Computed values

formula  space group  system  theory  remark  result
Ag2TeS3  Cc  Cl on S's site, site 4a at 0.26 0.46 0.68, in the growth that favours it most  r²SCAN with HSE06 band edges  -  formation energy with Fermi level at valence band top (charge +1) -0.34 eV; formation energy with Fermi level at valence band top (charge 0) 0.75 eV; formation energy with Fermi level at valence band top (charge -1) 1.99 eV
Y$_{3}$ONS$_{2}$  C2/m  Mg$_{\mathrm{Y}}$ defect, 4i Wyckoff site with reduced coordinates (0.2, 0, 0.67)  r²SCAN with HSE06 band edges  further charges may be stable  zero phonon line (electron capture at charge 0) 2.43 eV; relaxation energy (electron capture at charge 0) 0.63 eV; mean phonon energy (electron capture at charge 0) 41 meV; lower bound on the Huang Rhys factor (electron capture at charge 0) 15.1; classical barrier to nonradiative capture (electron capture at charge 0) 1.31 eV; emission peak if radiative (electron capture at charge 0) 1.81 eV